DFT results

When Sr on Hf's site in monoclinic HfO2 (space group P21/c) (charge -1, spin 1/2, about C1 symmetry, nucleus: Hf with 7 O at 1.97 to 2.30 Å, 2.09 Å from the atom with the most spin) is calculated with DD-PBE0 on HSE06 geometries (remark: this charge is never the stable one; the isotropic part lacks core polarization), the isotropic component of the ¹⁷⁷Hf hyperfine tensor is -22.0 MHz and the ¹⁷⁷Hf anisotropic hyperfine parameter b (A∥ = a + 2b) is -1.05 MHz.